| Compound | Space group | Method | Formation enthalpy [eV atom⁻¹] |
|---|---|---|---|
| LuYBi2O6 | P3m1 | SevenNet-l3i5 (machine-learned potential) | -2.32 |
| AlCr4S8 | F-43m | PBEsol | -0.83 |